Calculated properties

When the complex formed by substitutional magnesium on the silicon site and substitutional phosphorus on the silicon site in 4H-silicon carbide (4H polytype, charge 0, spin 1/2, on the quasi-cubic site of Si and the quasi-cubic site of Si, about C1 symmetry, nucleus: Si with 4 C at 1.85 to 1.91 Å, 1.85 Å from the atom with the most spin) is calculated with DD-PBE0 on HSE06 geometries (remark: the isotropic part lacks core polarization), the Si-29 contact hyperfine constant is 26.6 MHz and the anisotropic part b of the silicon-29 hyperfine interaction (where A∥ = a + 2b) is 0.54 MHz.